Computed values

Ge–Si bond scission in aqueous Ge(SiH3)3-SiH3, a molecular model of SiGe, by H2O with the aid of H3PO4, 1 M etchant, +3 explicit H2O, direct reaction, no adduct formed by LC-ωPBE-D3(BJ)/SMD//B3LYP-D4 (remark: this method missed its lab check; the change with temperature is unreliable; ωB97M-V's barriers for Ge and SiGe are far above those from measured etch rates) => common logarithm of the transition-state theory (TST) rate per bond per second in 1 molar etchant at 80 °C -18.2, common logarithm of the transition-state theory (TST) rate per bond per second in 1 molar etchant at 160 °C -14.0
transition state of the gas-phase reaction HfCpCl3 + Si(OH)(OSiH3)3 → Hf(OH)Cl3 + Si(OSiH3)3(cyclo[CHCHCHCHCH]), singlet path; second reactant: a molecular model of a lone silanol; surface modeled: silica by ωB97X-D3(BJ) (remark: another of the model's groups binds in the highest saddle, which may lie too low) => length of the Hf-C bond being cleaved 2.53 Å, MBO of the breaking Hf–C bond 0.66, length of the Si-O bond being cleaved 1.74 Å, MBO of the breaking Si–O bond 0.95, length of the forming Hf–O bond 2.18 Å, Mayer bond order between the bond-forming Hf and O atoms 0.52
Ge, substitutional Te impurity (Te_Ge), charge state q = 0 by DFT-r2SCAN => interatomic separation r(Te-Ge) for the 4 Ge atoms closest to Te 2.73 Å
adsorbate-free Ta (110) facet, N atom (in C6H18N3Ti; bonded to 2 C and Ti) of the adsorbed product of the step Ti(NMe2)4 → Ti(NMe2)3* + NMe2*, coverage = 0.81/nm2 by RPBE ΔSCF on r2SCAN+rVV10 geometries (remark: its lab check passed, but had no case like this; the product may have lower forms) => E_B(N 1s) (E_F = 0, calibrated to one experimental line) 398.02 eV
WF6 adsorbed on β-Si3N4(0001) with 6.0 Cl and 6.0 NH per nm², coverage 0.67 per nm², intact by rev-vdW-DF2//r2SCAN+rVV10 (remark: not checked against measurements; at best metastable, as a reacted form is lower in r2SCAN+rVV10) => E_ad (negative values indicate attraction to the surface) -0.18 eV
amorphous 10:1:1 indium-gallium-zinc oxide, Zn atom (bonded to 4 O; 3.63 Å from the defect) at an O vacancy (charge 0; the missing O was bonded to 3 In; nearest metals In at 2.1 Å, In at 2.2 Å, In at 2.8 Å, In at 3.6 Å and In at 3.6 Å) by HSE06 on r2SCAN geometries (remark: such values missed their lab check; a learned potential made the glass; it may ionize in a larger cell; includes a lasting rearrangement of the glass) => ⁶⁷Zn C_Q 26.7 MHz
monoclinic ZrO2, Au-on-Zr substitution (Au_Zr), N↑ − N↓ equivalent to 0 μB at q = +1 and 1 μB at q = 0 by DD-r2SCAN (remark: one charge is never the lowest (negative U)) => trap level E_t − E_v (+/0) 1.82 eV, trap depth E_c − E_t (+/0) 4.19 eV
ferroelectric LiTaO3 (space group R3c, No. 161), Er-on-Ta substitution (Er_Ta), Δμ_i = 0 for all elements, relative to the elemental phases by DFT-HSE06 (remark: a hybrid suits this metal reservoir poorly; the guest's 4f shell is frozen; not checked against measurements) => energy of defect formation with the Fermi level at the gap centre 1.78 eV, most stable charge state with the Fermi level at midgap -2 e, formation energy (charge +4, Fermi level at VBM) 0.77 eV, formation energy (charge +3, Fermi level at VBM) 1.00 eV, formation energy (charge +2, Fermi level at VBM) 1.91 eV, formation energy (charge -2, Fermi level at VBM) 7.21 eV
RuSi (space group Pm-3m), dissolved La, rich limits set by the pure elements or spontaneous vacancies, ignoring other compounds by optB86b-vdW on r2SCAN geometries (remark: the same calculation in r2SCAN missed its lab check) => equilibrium E_a for Si-vacancy-assisted diffusion from the ground-state site, Ru-rich 1.29 eV, equilibrium activation energy Q for diffusion via Si vacancies in the Si-rich limit, measured from its lowest-energy site 1.89 eV
the reaction AlH(CH3)2Cl* → AlH(CH3)Cl* + CH3* on Al/Cu-terminated η2-CuAl(001) (axes b < c < a) by optB88-vdW//rev-vdW-DF2 (remark: the same calculation in rev-vdW-DF2 missed its lab check) => transition-state energy relative to the adsorbed reactant 0.29 eV
near-interface hydrogen interstitial in Al2O3/4H-SiC(0001), 2.5 Å into the 4H-SiC from interface 2, the C face, (000-1), of 4H-SiC against Al2O3, bonded to 1 C + 1 Si at charge +1, bonded to 1 C at charge -1 by DFT-r2SCAN (remark: one site in one model; the same calculation in HSE06 missed its lab check) => (+1/-1) charge transition level above the VBM of 4H-SiC 1.52 eV
theta-Al2O3 (space group C2/m, No. 12), Si-on-Al substitution (Si_Al), Al site, CN = 4 (O), d_avg = 1.77 Å, M = 0 μB (q = +1), 1 μB (q = 0) by DFT-HSE06 (remark: one charge is never the lowest (negative U); from an extrapolated curve; such barriers missed their lab check, and real ones can be far lower) => classical electron-capture energy barrier from the crossing of the configuration-coordinate curves, initial charge +1 0.43 eV, E_b (Marcus), electron capture, q = +1 0.44 eV, non-radiative hole-capture barrier by Marcus theory, starting from charge state 0 1.60 eV